Calculated properties

Crystal & Symmetry & System & Theory & Remark & Result \\
\hline
TiNb$_{2}$Mg$_{2}$ & No. 139 & on the lattice of Mg2Hf2Ti & WC & - & density of states within about 0.2 eV of the Fermi level 1.404 states/eV per atom \\
TiZrSi & No. 69 & - & DFT (LDA) & - & density of states within about 0.2 eV of the Fermi level 0.695 states/eV per atom \\
CuGePS & No. 160 & +1.12% shear strain between [1-100] and [11-20] & r²SCAN+rVV10 & - & density of states within about 0.2 eV of the Fermi level 0.042 states/eV per atom \\
Ti2Li & I4/mmm & on the lattice of Ti2Ag & hybrid DFT (HSE06) & - & density of states within about 0.2 eV of the Fermi level 0.459 states/eV per atom; mean Fermi velocity 4.508 10⁵ m/s \\
TlRh$_{2}$CaSi & No. 107 & at 5 GPa & optB86b-vdW & - & density of states within about 0.2 eV of the Fermi level 0.399 states/eV per atom \\
PbZnAg$_{2}$Te$_{4}$ & No. 121 & - & DFT (PBEsol) & - & density of states within about 0.2 eV of the Fermi level 0.360 states/eV per atom \\
Zr$_{2}$N$_{2}$Te & No. 194 & at 5 GPa & revTPSS & - & density of states within about 0.2 eV of the Fermi level 0.100 states/eV per atom \\
Sc$_{3}$MgO & No. 221 & +1.5% shear strain between [110] and [001] & DFT (r2SCAN) & - & density of states within about 0.2 eV of the Fermi level 0.522 states/eV per atom; energy relative to the unstrained cell 1.021 meV/atom; shear stress 1.204 GPa \\
Sn$_{4}$Cu$_{3}$ & No. 12 & +1.12% shear strain between [100] and [010] & HSE12 & - & density of states within about 0.2 eV of the Fermi level 0.296 states/eV per atom; energy relative to the unstrained cell 0.210 meV/atom; shear stress 0.309 GPa \\
MoTiV$_{2}$Si$_{4}$ & No. 6 & - & DFT (LDA) & - & density of states within about 0.2 eV of the Fermi level 0.859 states/eV per atom \\
FeCu4S4 & I-42m & +3% uniaxial strain along [001], other dimensions held & DFT (LDA) & - & density of states within about 0.2 eV of the Fermi level 0.396 states/eV per atom; spin polarisation near the Fermi level 77.01 %; largest spin moment on one atom 2.901 μB \\
FePdOTe & No. 129 & at 1.5 GPa & mBEEF & doubtful: it relaxed to a cell whose proportions differ from the given one's by over 8% & density of states within about 0.2 eV of the Fermi level 0.419 states/eV per atom; spin polarisation near the Fermi level -34.52 %; largest spin moment on one atom 3.822 μB \\
Ni$_{2}$CuMgC & No. 123 & - & DFT (PBEsol) & - & density of states within about 0.2 eV of the Fermi level 0.520 states/eV per atom; shear modulus (Hill average) 73.74 GPa; Young's modulus (Hill average) 194.3 GPa; elastic constant C11 357.1 GPa; elastic constant C12 108.4 GPa; elastic constant C13 89.05 GPa \\
Cu$_{3}$Li & No. 221 & +1.2% shear strain between [110] and [001] & DFT (r2SCAN) & - & density of states within about 0.2 eV of the Fermi level 0.332 states/eV per atom; energy relative to the unstrained cell 0.291 meV/atom; shear stress 0.750 GPa \\
Ga$_{3}$MgBa & No. 119 & - & AM05 & - & density of states within about 0.2 eV of the Fermi level 0.354 states/eV per atom \\
Pd$_{2}$PtSc & No. 123 & - & hybrid DFT (HSE06) & - & density of states within about 0.2 eV of the Fermi level 0.482 states/eV per atom; mean Fermi velocity 4.817 10⁵ m/s; shear modulus (Hill average) 73.61 GPa; Young's modulus (Hill average) 193.1 GPa; elastic constant C11 235.0 GPa; elastic constant C12 151.9 GPa \\